First-principles data

With r2SCAN, we obtain for FeMn₂ [I4/mmm] an average Bader charge of Mn of 0.12 e and an average Bader charge of Fe of -0.25 e.